Si2CGe [I-42d], (110) surface, 5.3 Å film; r²SCAN; vacuum work function: 4.88 eV